With HSE06 on r2SCAN geometries, we obtain for an In atom (bonded to 5 O; 3.97 Å from the defect) at interstitial H (charge -1; as H on metal; nearest metals Zn at 1.6 Å, In at 2.1 Å, Ga at 2.3 Å, Ga at 2.9 Å and Ga at 3.0 Å) in amorphous InGaZnO₄ quenched at 270 K/ps (remark: such values missed their lab check, which had only other elements; a learned potential made the glass; usually not the lowest form at this charge) a C_Q(¹¹⁵In) of 362 MHz.